TiN(001)/a-HfO₂/TiN(001) stack with 5.2 extra O atoms per nm², N atom (bonded to 1 N at 1.34 Å and 3 Ti at 1.94 to 2.01 Å; 2.6 Å from the defect's centre; 0.3 Å into the electrode from the electrode's outer plane) at interstitial F (2.3 Å into the electrode from the electrode's outer plane) in a stack by r2SCAN ΔSCF (remark: atoms' shifts narrowly missed their lab check; one small model of the interface; the stack has a lower, rebuilt form; includes a wider rearrangement of the stack; atoms move off their sites; a lower structure may be missing) -> XPS binding-energy shift of N 1s from the same atom's defect-free value 0.47 eV